The band of the Si-O stretch of O bonded to Hf and Si (mixed with the Hf-O stretch of O bonded to Hf and Si; O-C stretch of CH3 bonded to O; one mode per cell) at the reacting site before the step O-Hf(OMe)3* + H2O → O-Hf(OH)(OMe)2* + MeOH (earlier: Hf(OMe)4 monomer binds at O-H and loses OMe as MeOH) on α-cristobalite SiO$_2$(101) surface with 4.9 single silanol groups per nm² (supercell cross-section 1.6 nm²) was studied in DFT-PBEsol (remark: such values missed their lab check in r2SCAN+rVV10), where its ω$_{harm}$ equals 1021 cm^-1.